{"compound": "alpha-gallium nitride", "system": "nearest-neighbor P_{N}–F_{i} pair, charge +3, C1 symmetry, local vibrational mode: the 5th highest of 5, in a phonon gap", "method": "r2SCAN", "remark": "the structure may be metastable in r2SCAN", "angle of the mode eigenvector to the crystallographic c axis at the defect's phosphorus atom [deg]": 77}
{"compound": "wurtzite zinc oxide", "system": "nearest-neighbor Al_{Zn}–Cu_{Zn} pair, charge +1, Cs symmetry, local vibrational mode: the 7th highest of 7, in a phonon gap", "method": "r2SCAN", "angle of the mode eigenvector to the crystallographic c axis at the defect's aluminum atom [deg]": 54}